Computed values

Compound  Space group  System  Functional  Remark  Surface energy [J m⁻²]
Ga2AlP3  P3m1  (11-20) surface, 7.8 Å film  PBEsol  doubtful: it includes the strain energy of another functional's geometry  0.9
orthorhombic Ti3CN2(010)  Immm  8.5 Å thick  LDA  doubtful: it includes the strain energy of another functional's geometry  1.8
monoclinic Ge5Si3C2(010)  Cm  5.5 Å thick  LDA  doubtful: it includes the strain energy of another functional's geometry  1.1
trigonal GaIn2As3(11-20)  P3m1  4.2 Å thick  PET-MAD-S 1.6 (machine-learned potential)  -  0.5
orthorhombic FeB4(001)  -  6.0 Å thick  PBE  doubtful  2.5
orthorhombic Ga5P4As(100)  Imm2  7.9 Å thick  LDA  doubtful: it includes the strain energy of another functional's geometry  0.9
cubic Co3Mn(111)  Pm-3m  3.9 Å thick  MEAM (force field)  -  1.7
cubic KCsS(110)  F-43m  5.5 Å thick  r²SCAN  doubtful: it includes the strain energy of another functional's geometry  0.2